Calculated properties

Q: What does GGA-PBEsol give for the (001) surface of AgCu2Sn (Cmcm) (6.6 Å film)?
A: The γ_surf is 1.01 J/m².

Task: estimate the GGA-PBEsol result for the (110) surface of NbO (Pm-3m) (16.8 Å film).
Answer: γ_surf 2.40 J/m²